{"formula": "BaSnS2", "sg": "Cc", "xc": "r2SCAN+rVV10", "density [g/cm³]": 4.51, "energy above competing phases [meV/atom]": 16, "cohesive energy [eV/atom]": 4.48, "observed": "BaSnS2 (monoclinic, P21/c): density = 4.6298 g/cm³ (X-ray density)"}
{"formula": "AuSCl", "sg": "P2_1/c", "xc": "r2SCAN+D4", "density [g/cm³]": 6.01}
{"formula": "mercury(II) hydroxide fluoride", "sg": "P2_12_12_1", "xc": "r2SCAN", "density [g/cm³]": 7.69, "energy above competing phases [meV/atom]": -25, "cohesive energy [eV/atom]": 2.77}
{"formula": "Y6B7F6", "sg": "Amm2", "case": "NSP calculation", "xc": "r2SCAN+rVV10", "density [g/cm³]": 4.76, "cohesive energy [eV/atom]": 6.21, "states at Fermi level [per eV per atom]": 0.217}
{"formula": "Hf2NiSi", "sg": "Amm2", "xc": "r2SCAN", "density [g/cm³]": 10.98, "energy above competing phases [meV/atom]": 61, "cohesive energy [eV/atom]": 6.21, "states at Fermi level [per eV per atom]": 0.99}
{"formula": "Y3O4Br", "sg": "Cmcm", "xc": "r2SCAN+rVV10", "density [g/cm³]": 4.98, "energy above competing phases [meV/atom]": 3, "cohesive energy [eV/atom]": 6.91}
{"formula": "AuCrO2", "sg": "P63/mmc", "xc": "r2SCAN+U+rVV10", "density [g/cm³]": 9.78}
{"formula": "LiPN2", "sg": "I-42d", "xc": "r2SCAN", "density [g/cm³]": 2.95, "energy above competing phases [meV/atom]": -212, "cohesive energy [eV/atom]": 4.60}
{"formula": "beta-B2O3", "sg": "Cmc21", "xc": "r2SCAN", "density [g/cm³]": 3.10, "energy above competing phases [meV/atom]": 11, "cohesive energy [eV/atom]": 6.71, "observed": "density = 3.11 g/cm³ (B2O3-II); B2O3 (phase not stated): cohesive energy = 6.5206 eV per atom (298 K, standard enthalpy of atomisation)"}
{"formula": "BaCaH4", "sg": "Pmc21", "xc": "r2SCAN", "density [g/cm³]": 3.35, "energy above competing phases [meV/atom]": 38, "cohesive energy [eV/atom]": 2.86}
{"formula": "RbSn(CO3)F", "sg": "P3m1", "xc": "PBE", "density [g/cm³]": 3.75, "energy above competing phases [meV/atom]": -1, "cohesive energy [eV/atom]": 4.95}
{"formula": "NaAuIn2 intermetallic", "sg": "Cmcm", "xc": "r2SCAN", "density [g/cm³]": 8.07, "energy above competing phases [meV/atom]": -46, "states at Fermi level [per eV per atom]": 0.31}
{"formula": "RuP4", "sg": "C2/m", "xc": "r2SCAN", "density [g/cm³]": 4.67, "energy above competing phases [meV/atom]": 29, "cohesive energy [eV/atom]": 4.47, "states at Fermi level [per eV per atom]": 0.03, "observed": "RuP4 (r (CdP4 type), P21/c): density = 4.86 g/cm³ (298 K, X-ray density)"}
{"formula": "ordered Ba0.875Sr0.125", "sg": "P4/mmm", "xc": "r2SCAN", "density [g/cm³]": 3.41, "cohesive energy [eV/atom]": 2.00}
{"formula": "indium monotelluride", "sg": "Fm-3m", "xc": "r2SCAN", "density [g/cm³]": 6.66, "cohesive energy [eV/atom]": 2.72, "states at Fermi level [per eV per atom]": 0.46, "observed": "InTe (tetragonal, I4/mcm): density = 6.29 g/cm³"}
{"formula": "defect chalcopyrite zinc gallium selenide", "xc": "r2SCAN", "density [g/cm³]": 5.10, "energy above competing phases [meV/atom]": -26, "cohesive energy [eV/atom]": 3.24, "observed": "density = 5.1 g/cm³"}
{"formula": "copper titanium sulfide (Cu4TiS4)", "sg": "I-42m", "xc": "r2SCAN", "density [g/cm³]": 4.62, "energy above competing phases [meV/atom]": -51, "cohesive energy [eV/atom]": 4.29}
{"formula": "Pb2SnI2Cl4", "sg": "R-3m", "xc": "r2SCAN+rVV10", "density [g/cm³]": 5.21, "energy above competing phases [meV/atom]": 62, "cohesive energy [eV/atom]": 3.07}
{"formula": "FeNi2P2", "sg": "P3m1", "xc": "r2SCAN", "density [g/cm³]": 6.57, "energy above competing phases [meV/atom]": 253, "cohesive energy [eV/atom]": 4.39, "states at Fermi level [per eV per atom]": 0.40}
{"formula": "ZrRe2 intermetallic", "sg": "Fd-3m", "xc": "r2SCAN", "density [g/cm³]": 14.77, "energy above competing phases [meV/atom]": 37, "cohesive energy [eV/atom]": 7.30, "states at Fermi level [per eV per atom]": 1.08}
{"formula": "Na4C2N4H2(CN2)", "sg": "C2", "xc": "r2SCAN", "density [g/cm³]": 1.95, "energy above competing phases [meV/atom]": 70, "cohesive energy [eV/atom]": 4.42}
{"formula": "rubidium hexafluoroantimonate", "sg": "R-3", "xc": "r2SCAN", "density [g/cm³]": 4.14, "energy above competing phases [meV/atom]": -272, "cohesive energy [eV/atom]": 3.86}
{"formula": "tin(II) chloride fluoride", "sg": "Pnma", "xc": "r2SCAN+rVV10", "density [g/cm³]": 4.16, "energy above competing phases [meV/atom]": 28, "cohesive energy [eV/atom]": 3.72}
{"formula": "lutetium silver selenide (LuAgSe2)", "sg": "P-3m1", "xc": "r2SCAN+rVV10", "density [g/cm³]": 7.97, "energy above competing phases [meV/atom]": 4, "cohesive energy [eV/atom]": 4.62, "observed": "LuAgSe2 (orthorhombic, AgErSe2 type, P212121): density = 7.64 g/cm³ (X-ray density)"}
{"formula": "cobalt diphosphide", "sg": "P2_1/c", "xc": "PBEsol", "density [g/cm³]": 5.29, "observed": "density = 5.08 g/cm³ (monoclinic, 300 K)"}
{"formula": "zinc chloride", "sg": "Pna2_1", "xc": "rev-vdW-DF2", "density [g/cm³]": 3.06, "energy above competing phases [meV/atom]": 5, "observed": "density = 2.98 g/cm³ (δ, calculated from lattice parameters)"}
{"formula": "NaBaSi2O6", "sg": "P4/mmm", "xc": "r2SCAN", "density [g/cm³]": 5.05, "energy above competing phases [meV/atom]": 414, "cohesive energy [eV/atom]": 5.39, "states at Fermi level [per eV per atom]": 0.20}
{"formula": "Hf2Ni3Bi3 intermetallic", "sg": "Imm2", "xc": "r2SCAN", "density [g/cm³]": 11.16, "cohesive energy [eV/atom]": 4.49, "states at Fermi level [per eV per atom]": 0.49}
{"formula": "titanium indium boride (Ti3InB4)", "sg": "R-3m", "xc": "r2SCAN", "density [g/cm³]": 5.58, "cohesive energy [eV/atom]": 6.04, "states at Fermi level [per eV per atom]": 0.284}
{"formula": "CHF", "sg": "Amm2", "xc": "r2SCAN+D4", "density [g/cm³]": 2.16}
{"formula": "BeCN2", "sg": "R3m", "xc": "r2SCAN", "density [g/cm³]": 2.33, "energy above competing phases [meV/atom]": 149, "cohesive energy [eV/atom]": 5.69}
{"formula": "LiZn2 intermetallic", "sg": "I4_1/amd", "xc": "r2SCAN", "density [g/cm³]": 5.52, "energy above competing phases [meV/atom]": 47, "cohesive energy [eV/atom]": 1.66, "states at Fermi level [per eV per atom]": 0.22}